AlCu2BS4 [I-4], under biaxial strain of +1.6% in the (001) plane
functional: hybrid DFT (HSE06)
remark: without LO-TO splitting
highest zone-center phonon: 633 cm-1

Pb3SnS3Se [R3m]
functional: DFT (r2SCAN)
calculated smallest direct gap: 0.389 eV

TiSiC2 [P-4m2], uniaxial [001] strain of +1%
functional: DFT (r2SCAN)
lowest optical phonon at the zone centre (negative if imaginary): 146.2 cm⁻¹

lead selenide PbSe2 [I4/mcm], at 1 GPa
functional: MACE-MPA-0 (machine-learned potential)
lowest optical phonon at the zone centre (negative if imaginary): -33.24 cm⁻¹